First-principles data

a collision-limit estimate on r2SCAN-D4//PBE0-D3(BJ) run on the gas-phase reaction AlMe2(StBu) → AlMe2 + StBu (remark: not checked against measurements) finished: log10 of an upper bound on the high-pressure rate constant in s⁻¹ (200 °C) = -22.0, log10 of an upper bound on the high-pressure rate constant in s⁻¹ (300 °C) = -14.8, log10 of an upper bound on the high-pressure rate constant in s⁻¹ (400 °C) = -9.8
scalar-relativistic CCSD(T) run on isolated neutral Rb–Tc atom pair, lowest electronic state found, relative to the separate atoms (remark: not checked against measurements) finished: interaction energy (1.6 Å apart) = 15.52 eV, interaction energy (1.8 Å apart) = 6.656 eV, interaction energy (2 Å apart) = 3.102 eV, interaction energy (2.2 Å apart) = 1.660 eV
r2SCAN+rVV10 run on non-crystalline SiO₂ with 1 mol of OH per 6 mol of Si (simulation cell Si₃₆O₇₅H₆), reaction Si-O + H2O → Si-OH + H-O of one molecule with one Si-O bond, at one 1.63 Å bond picked for a low transition state, with the attacked Si bonded to 4 O, and the leaving O to 2 Si at an angle of 138° to the bond, with the molecule beside it, before it reacts (remark: the glass is a bond-switching model) finished: Bader charge of the attacked Si = 3.26 e, Bader charge of the leaving O = -1.64 e, Bader charge of the molecule's O = -1.24 e, Bader charge of the transferred H = 0.62 e
DFT (r2SCAN) run on RhAl(110)/O-terminated α-quartz SiO₂(0001) coincidence interface with Rh substituted on Al sites, one antisite atom per 1.25 nm², matched at 10:6 surface cells, rotated by 0°, SiO2 strained by 0.9% and -1.1% (remark: not checked against measurements; an idealized interface, with no sites tried inside the SiO2; the partner has distorted; the conductor would break within itself first; the fracture surfaces are metastable; the bare oxygen-rich face may have a lower form) finished: free-surface segregation energy from a substitutional site in bulk RhAl (negative if bound) (antisite atom on the RhAl fracture surface) = -1.60 eV
PBEsol ΔSCF on r2SCAN geometries run on MIM structure with a monoclinic ZrO₂(010) dielectric, TiN(001) electrodes and 5.5 × 10¹⁴ cm⁻² of excess O, Ti atom (bonded to 5 N at 1.96 to 2.16 Å and 1 O at 2.16 Å; bonded to the added O; 2.2 Å into the electrode from the electrode's outer plane) at O on N's site (4.3 Å into the electrode from the electrode's outer plane) in a stack (remark: atoms' shifts narrowly missed their lab check; one small model of the interface) finished: core-level Ti 2p3/2 binding energy (from the Fermi level, calibrated to one measured line) = 455.73 eV, core-level Ti 2p binding-energy shift (relative to the mean line inside the electrode without the defect) = 0.24 eV, initial-state part of the Ti 2p shift (relative to the mean line inside the electrode without the defect) = 0.32 eV, final-state (screening) part of the Ti 2p shift (relative to the mean line inside the electrode without the defect) = -0.08 eV
RPBE ΔSCF on r2SCAN+rVV10 geometries run on bare NiAl(110), C atom (bonded to H, O and 2 C) of intact adsorbed AlMe2(OiPr), coverage 1.08 per nm² (remark: not checked against measurements) finished: core-level C 1s binding-energy shift (relative to C bonded to H, O and 2 C in gaseous AlMe2(OiPr), after adding the adsorbate-free surface's work function) = -1.09 eV
rev-vdW-DF2 run on dissociation step H₂(a) → 2 H(a) over Ru(0001) with an adlayer of 9.8 CO per nm², 1.02 nm² cell finished: H-H distance in the transition state (breaking bond) = 1.18 Å, magnitude of the transition state's imaginary frequency (rigid slab) = 806 cm-1, net Bader charge on the adsorbate in the transition state = -0.09 e, zero-point correction to the forward barrier = -0.09 eV
rev-vdW-DF2 run on gaseous Ti(C8H9)(C7H7) (C8H9 has SMILES C=CCc1ccc[cH-]1, C7H7 has SMILES C1=CC=C[CH-]C=C1), from the crystal with space group P21/c, 4 formula units per primitive cell, hypothetical packing copied from the Zr analogue, an ordered model of a disordered crystal finished: dipole moment = 1.74 D, mean Ti-C bond length = 2.261 Å
scalar-relativistic r2SCAN run on an isolated pair of neutral Sc and Pt atoms, lowest electronic state found, positive if the Pt end is positive finished: dipole moment (0.7 Å apart) = -3.23 D, dipole moment (0.8 Å apart) = -2.65 D, dipole moment (0.9 Å apart) = -2.99 D, dipole moment (1 Å apart) = -3.66 D, dipole moment (1.1 Å apart) = -4.31 D, dipole moment (1.2 Å apart) = -4.75 D
ωB97M-V/SMD//B3LYP-D4 run on aqueous-phase oxidation of SiH₃-SnH₃ (a model cluster for SiGeSn) with H₂O₂ at the Si-Sn bond, 3 further explicit waters, etchant at 1 mol/L, an alternative to the lowest path found, multistep oxidation (remark: this method missed its lab check) finished: Gibbs energy barrier at 25 °C (largest rise from the reactants or any minimum reached first) = 124.7 kJ/mol
HSE06 on r2SCAN geometries run on In-Ga-Zn oxide (amorphous, 1:1:4 metal atomic ratio), O atom (bonded to 1 In, 2 Ga and 1 Zn; 3.97 Å from the defect) at an O vacancy holding one H (charge +1; as H on metal; the missing O was bonded to 1 In, 1 Ga and 1 Zn; nearest metals In at 1.8 Å, Zn at 2.5 Å, Ga at 2.6 Å, In at 3.2 Å and Zn at 3.4 Å) (remark: such values missed their lab check; a learned potential made the glass; the sign means little, as η is near 1) finished: quadrupole coupling C_Q of ¹⁷O = -3.00 MHz
HSE06 (relaxed in HSE06) run on H_i in a-In-Zn-O (In:Zn = 5:1) (remark: a learned potential made the glass; not checked against measurements; the RPA puts such levels lower in energy; some of its traps are shallow in r2SCAN, and may ionise in a larger cell) finished: standard deviation over sites of the transition level (+1/-1) = 0.22 eV, standard deviation over sites of the transition level (+1/-1, after any downhill hop at each charge) = 0.21 eV
transition-state theory with Eckart tunneling on ωB97M-V//ωB97X-D3(BJ) run on gas-phase formation of Ti(CH₃)I₃ and Al(CH₃)₂I from TiI₄ and Al(CH₃)₃ via ligand exchange (remark: not checked against measurements; one step's saddle wasn't found in DFT; overstated, as the saddle lies below the reactants) finished: log10 of the rate constant in cm³ molecule⁻¹ s⁻¹ (100 °C, high-pressure limit) = -15.2, log10 of the rate constant in cm³ molecule⁻¹ s⁻¹ (200 °C, high-pressure limit) = -15.0, log10 of the rate constant in cm³ molecule⁻¹ s⁻¹ (300 °C, high-pressure limit) = -14.9, log10 of the rate constant in cm³ molecule⁻¹ s⁻¹ (400 °C, high-pressure limit) = -14.7
HSE06 on r2SCAN+rVV10 geometries run on titanium-doped ZrO₂ in the polar Pca2_1 phase, Ti on 6.25% of cation sites, clamped to the polar phase's (111) plane at -3% biaxial strain, in its own lowest orientation, one quasi-random Zr30Ti2O64 cell (remark: not checked against measurements) finished: energy relative to the polar Pca21 film = -0.9 meV per formula unit
r2SCAN + spin-orbit coupling run on CaGe₂Rh₂ (I4/mmm, No. 139), r2SCAN structure finished: ballistic conductance per area (across the (001) plane) = 0.478 ×10¹⁵ S/m², ballistic conductance per area (across the (100) plane) = 0.368 ×10¹⁵ S/m², ballistic conductance per area (across the (110) plane) = 0.366 ×10¹⁵ S/m², ballistic conductance per area (across the (101) plane) = 0.391 ×10¹⁵ S/m², ballistic conductance per area (across the (111) plane) = 0.374 ×10¹⁵ S/m²
LAK on r2SCAN geometries run on In-Ga-Zn oxide (amorphous, 10:1:1 metal atomic ratio), O atom (bonded to 4 In at 2.10 to 2.20 Å), defect-free, quenched sample 1 (remark: such values missed their lab check; a learned potential made the glass) finished: quadrupole coupling C_Q of ¹⁷O = 2.44 MHz
B2GP-PLYP-D3(BJ)//ωB97X-D3(BJ) run on the gas-phase dissociative electron attachment e⁻ + InCl(OH)2 → InCl(OH)⁻ + OH (remark: not checked against measurements) finished: thermochemical threshold energy at 0 K = 0.50 eV
ωB97M-V//ωB97X-D3(BJ) run on the gas-phase dissociative ionization e⁻ + Rh(EtCp)(C2H4)2 → Rh(C2H4)2 + EtCp⁺ + 2 e⁻ (remark: not checked against measurements; a ground state's spin is unsure) finished: thermochemical threshold energy at 0 K = 11.27 eV
optB88-vdW//rev-vdW-DF2 run on SiI2N(CH3)2 adsorbed on Si-terminated NbSi2(10-12) (remark: the same calculation in rev-vdW-DF2 missed its lab check; some starts fell apart, so it may be short-lived) finished: formation energy (against CH4(g), NH3(g), SiH4(g), HI(g) and H2(g)) = -1.82 eV
ωB97M-V//ωB97X-D3(BJ) run on gas-phase ligand-exchange reaction of MoO₂I₂ with SiH₃N(CH₃)₂ to form MoO₂(N(CH₃)₂)I and SiH₃I finished: Eckart tunneling factor at the highest transition state (100 °C) = 1, Eckart tunneling factor at the highest transition state (200 °C) = 1, Eckart tunneling factor at the highest transition state (300 °C) = 1, Eckart tunneling factor at the highest transition state (400 °C) = 1
transition-state theory on r2SCAN+rVV10 run on methylated amorphous SiO₂ as a model for SiOCH, with 2.8 Si–CH₃ nm⁻² and 1.4 OH nm⁻², reaction OH* + BuSH → SBu* + H2O (BuSH = butanethiol), 1.45 nm² cell, gas at 10 Pa (remark: this method missed its lab check on sticking probabilities; one patch of a glass that a learned potential made; the slab may have a lower form; with estimated vibrations) finished: Arrhenius activation energy of the reaction from the adsorbed state (250 °C) = 1.63 eV, log10 of the prefactor of the reaction from the adsorbed state in s⁻¹ (250 °C) = 11.5, log10 of the rate constant of the reaction from the adsorbed state in s⁻¹ (250 °C) = -4.2, log10 of the reverse rate constant in s⁻¹ (250 °C) = 4.1, log10 of the reaction probability per collision (250 °C) = -15.0
ωB97X-D3(BJ) run on gaseous RuF2(CO)4⁺, doublet, cation of: tetracarbonyldifluororuthenium finished: zero-point energy = 1.037 eV
RPBE on rescaled rev-vdW-DF2 geometries run on one germanium atom incorporated on the tungsten sublattice of tetragonal WSi₂ at 3.1 Å below the silicon-terminated (112) face (remark: the same calculation in rev-vdW-DF2 missed its lab check on pure metals; metastable, as a structure with a displaced host atom lies lower) finished: substitution energy (Ge taken from solid Ge, W returned to solid W) = 3.31 eV, segregation energy (from the like site 5.1 Å deep, negative if this site is favored) = -0.63 eV
one-shot HSE06 on r2SCAN+rVV10 orbitals and geometries run on slab model of the antipolar orthorhombic Pbca ZrO₂ (100) surface (free-standing, 6 cation layers), indexed on a 10.1 × 5.3 × 5.1 Å cell, with 2 × (O replaced by 2 F) on each face per 27 Å² cell (remark: not checked against measurements; the k-mesh can miss a band edge) finished: ionisation energy (mean of both faces) = 8.59 eV, electron affinity (mean of both faces) = 3.18 eV, calculated band gap (counting any surface states) = 5.41 eV